Compound, Symmetry, System, Theory, Remark, Result
reaction MoO2Cl2(g) + 10 SiHCl3(g) → MoSi2(s) + 8 SiCl4(g) + 3 H2(g) + 2 H2O(g), -, -, ωB97M-V with measured sublimation enthalpies and rev-vdW-DF2's formation energy of the solid, this method missed its lab check, heat of reaction at 298 K (ΔH) -4.17 eV
interstitial O near the amorphous Al2O3/β-Ga2O3(-201) interface, -, "3.1 Å into the amorphous Al2O3 from interface 1, bonded to 2 Al + 1 O at charge +2, bonded to 3 Al at charge -2", r2SCAN, one site in one model; the same calculation in HSE06 missed its lab check, (0/-2) charge transition level above the VBM of β-Ga2O3 2.00 eV
(10-10) surface of AlN with one F bonded to each surface Al and one H bonded to each surface N, -, "recoil ejection of H from the surface, kick along the outward normal to the H atom, which has 1 H-N bond to the surface and lies 0.64 Å below the highest atom, 0.93 nm² cell at 0 K, one trajectory after a recoil of 5.507 eV", r2SCAN molecular dynamics, -, displacement of H along the outward surface normal after 1.79 fs 0.53 Å; displacement of H along the outward surface normal after 4.32 fs 1.05 Å; displacement of H along the outward surface normal after 8.34 fs 1.56 Å; displacement of H along the outward surface normal after 14.13 fs 2.07 Å; displacement of H along the outward surface normal after 21.44 fs 2.57 Å
a-InGaZnO (In:Ga:Zn = 1:3:6), -, "O atom (bonded to 1 Ga and 2 Zn; to 1 In, 1 Ga and 2 Zn without the defect; 3.07 Å from the defect) at an O vacancy holding one H (charge +1; as H on metal; the missing O was bonded to 1 In, 1 Ga and 2 Zn; nearest metals Zn at 1.9 Å, Zn at 2.0 Å, Ga at 2.4 Å, In at 2.4 Å and Zn at 2.9 Å)", LAK on r2SCAN geometries, such values missed their lab check; a learned potential made the glass, ¹⁷O quadrupolar coupling constant C_Q 4.67 MHz
adsorbate-free Ru(0001), -, "band of the rock of CH3 bonded to three Ru (the higher in wavenumber of 2 such; one mode per cell) at the reacting site after the step OMe* → O* + CH3* (earlier: OMe is adsorbed alone), 1.0 nm² cell", PBEsol, such values missed their lab check in r2SCAN+rVV10; the product may have lower forms, harmonic frequency 445 cm^-1
bare Al(111), -, "ordered monolayer of the phosphonic acid C6H7O3P (R-PO(OH)2 → RPO3* + H2, R = phenyl), 3.63 molecules per nm², 1 per cell", r2SCAN+rVV10 on rev-vdW-DF2 geometries, this kind of calculation missed its lab check; such changes were mostly too negative; a thicker slab binds a little more weakly, ΔΦ -1.32 eV
gaseous WO2(NMe2), -, name: (dimethylamido)dioxotungsten, binary-encounter-Bethe (BEB) theory on G0W0 levels//ωB97X-D3(BJ), not checked against measurements, total ionization cross section at an incident electron energy of 70 eV 15.9 Å²; total ionization cross section at an incident electron energy of 100 eV 15.8 Å²; total ionization cross section at an incident electron energy of 200 eV 13.0 Å²; total ionization cross section at an incident electron energy of 500 eV 7.84 Å²; total ionization cross section at an incident electron energy of 1000 eV 4.81 Å²
SiF2CH3(ads) → CH3(ads) + SiF2(ads) on mixed-terminated (Co/Si) CoSi2(110), -, -, harmonic transition-state theory on rev-vdW-DF2, this method missed its lab check on barriers, "log10 kf(200 °C) in s⁻¹ 3.6; log10 kf(300 °C) in s⁻¹ 5.1; log10 kf(400 °C) in s⁻¹ 6.1; common logarithm of the rate constant of the back reaction in s⁻¹ per site, at 300 °C and unit coverages 7.5"
an O vacancy with added H near the interface of amorphous HfO2 on amorphous Al2O3, -, 0.9 Å into the amorphous HfO2 from interface 1, r2SCAN, one site in one model; the glass itself may hold the carrier; includes a wider rearrangement of the stack; its depth differs with its charge; the same calculation in HSE06 missed its lab check, (+1/-1) charge transition level above the VBM of amorphous HfO2 3.74 eV
amorphous Al3O3N network, -, "one triplet O2 molecule, at one cell's bottleneck, centred 1.08 Å from the nearest atom of the undisturbed glass, closest contact O to Al 2.01 Å", r2SCAN+rVV10, "a learned potential made the glass; bonds of the glass change; the search can miss sites where the gas takes an electron or reacts; for the intact gas, which may also react with the glass; the gas is partly an ion, which semilocal DFT favours; some of the gas's spin passes to the glass; the barrier is only a lower bound for its path", hop length 1.1 Å; net displacement of the most displaced host atom in the barrier-crossing event 0.9 Å; single-hop migration barrier from the shallower site (coarser settings) 0.76 eV; single-hop migration barrier from the deeper site (coarser settings) 0.90 eV
Ti3SiC2, No. 194, "Ag diffusing by the vacancy mechanism, on Si's site, paired with a vacancy of Si", PBEsol on r2SCAN geometries, the same calculation in r2SCAN missed its lab check, Q at fixed vacancy concentration 0.72 eV
amorphous Si3N4 with 4.3 F and 4.3 NH per nm², -, "etch step H(g) → H (on the site's neighbour N), with the surface's Si-N parted (the first reaction of H• near the Si-N back bond of (*N)2SiF2; once the site has reacted with 1 HF), near the site: one N that starts bonded to Si at 1.72, Si at 1.74 and Si at 1.77 Å, 1.16 nm² cell", r2SCAN+rVV10, "this method missed its lab check on barriers; another bond may react more easily; its edge-sharing tetrahedra may be unusually reactive; one patch of a glass that a learned potential made; one site of one small amorphous model; semilocal DFT tends to lower or remove radicals' barriers; the surface is metastable, as it has a lower form", E_act (adsorbed reactants → TS) 0.54 eV; transition state energy ETS referenced to the free reactants 0.43 eV; energy barrier for the reverse reaction 0.70 eV; overall activation barrier ΔE‡ (largest uphill difference between any state and a subsequent one) 0.54 eV
"SiH3 adsorbed on Si-terminated RhSi(011) (MnP type, axes b < a < c) carrying 20.2 preadsorbed Rh per nm²", -, 1.58 nm² cell, rev-vdW-DF2, this method missed its lab check on clean surfaces, E_form using SiH4 gas and H2 gas as references -2.59 eV
amorphous In-Ga-Zn oxide (In:Ga:Zn = 4:1:1), -, "In atom (bonded to 5 O at 2.03 to 2.53 Å), defect-free, quenched sample 7", HSE06 on r2SCAN geometries, "such values missed their lab check, which had only other elements; a learned potential made the glass", nuclear quadrupole interaction constant C_Q(¹¹⁵In) 263 MHz
gas-phase formation of TiBr2Cl2 and HBr from TiBr3Cl and HCl by protonolysis, -, -, ωB97X-D3(BJ), -, ΔS of reaction at 1 bar and 298 K 6.4 J/(mol K); change in zero-point energy on reaction -0.7 kJ/mol
diamond (C), -, "complex of substitutional Si and substitutional Mg, charge -1, spin 1/2, about Cs symmetry, nucleus: C with 4 C at 1.49 to 1.58 Å, 2.2 Å from the atom with the most spin, mean of 2 alike", r2SCAN on HSE06 geometries, in a test radical the isotropic part was over 25% off the all-electron value, isotropic ¹³C hyperfine coupling constant 39.8 MHz; anisotropic ¹³C HFC A_aniso (A∥ = A_iso + 2A_aniso) 1.55 MHz